{"compound": "Cu4Ga3AlO8", "space_group": "P-3m1", "method": "r²SCAN", "calculated largest energy gap near the Fermi level [eV]": 1.469, "calculated electronic gap between occupied and empty levels [eV]": 1.469}
{"compound": "CoWGe2Si2", "space_group": "P4/mmm", "method": "HSE", "near-Fermi-level density of states (DOS, window half-width ≈ 0.4 eV) [states/eV per atom]": 0.177, "G_Hill [GPa]": 117.3, "VRH-averaged elastic modulus E [GPa]": 293.1, "C11 [GPa]": 356.0, "C12 [GPa]": 118.8, "C13 [GPa]": 100.7}
{"compound": "BiPdHf", "space_group": "P-62m", "method": "r²SCAN", "theoretical density [g/cm^3]": 13.11, "mean NN distance [Å]": 2.794, "length of lattice vector a [Å]": 7.166, "c-axis lattice parameter [Å]": 4.219, "average distance from Bi to its 9 nearest neighbors [Å]": 2.894}
{"compound": "AlTi8Sb2(001) surface", "space_group": "C2/m", "system": "12.7 Å slab", "method": "GGA-PBEsol", "near-Fermi-level density of states (DOS, window half-width ≈ 0.2 eV) [states/eV per atom]": 1.258}
{"compound": "HfTaSSe3", "space_group": "Pm", "system": "sheet, 1 layer", "method": "TM", "near-Fermi-level density of states (DOS, window half-width ≈ 0.2 eV) [states/eV per atom]": 0.360}
{"compound": "CsMnAs", "space_group": "P4/nmm", "system": "Sb substituting for Mn, 1 in 8", "method": "PET-OMat-S (machine-learned potential)", "remark": "doubtful: the cell's symmetry or starting geometry may have kept it from a lower structure", "ΔE_sub [eV]": 0.96}
{"compound": "ThLi2K2S4", "space_group": "C2/m", "system": "Ca_K defect, substitution level 1/8", "method": "GGA-PBEsol", "remark": "doubtful: the moment doesn't fit the electron count, so bands are partly filled on this k-mesh", "total spin moment per cell [μ_B]": 0.556, "maximum local spin moment [μ_B]": 0.089}
{"compound": "ordered Mg1.5Zn1.5La", "space_group": "R3m", "method": "HSEsol", "near-Fermi-level density of states (DOS, window half-width ≈ 0.4 eV) [states/eV per atom]": 0.354}